{"compound": "Mg2Ru2Sn", "space_group": "P4/mbm", "system": "(100) face, 13.2-Å-thick slab", "method": "DFT-r2SCAN", "WF [eV]": 3.91}
{"compound": "FeAuSb4", "space_group": "P21/c", "system": "(001) face, 12.9-Å-thick slab", "method": "DFT-r2SCAN", "WF [eV]": 4.23}
{"compound": "CrZn4", "system": "(110) film, t_film ≈ 13 Å, surface ∥ parent {210}_cubic", "method": "DFT-r2SCAN", "WF [eV]": 4.05}
{"compound": "Ca2C2At", "space_group": "C2/c", "system": "(010) face, 8.5-Å-thick slab", "method": "DFT-PBEsol", "WF [eV]": 2.40}
{"compound": "Y2ZnIn", "space_group": "Fm-3m", "system": "(110) face, 7.7-Å-thick slab", "method": "r²SCAN+SOC", "WF [eV]": 3.74}
{"compound": "TaNb2Ge2", "space_group": "P4/mbm", "system": "(100) face, 3.4-Å-thick slab", "method": "DFT-PBEsol", "WF [eV]": 4.42}
{"compound": "Mg8Ag6Sn", "space_group": "R-3", "system": "(11-20) face, 8.0-Å-thick slab", "method": "DFT-r2SCAN", "WF [eV]": 3.91}
{"compound": "BaCa2Au2", "space_group": "I4/mmm", "system": "(100) surface, 4.8 Å film", "method": "r²SCAN+SOC", "WF [eV]": 2.28}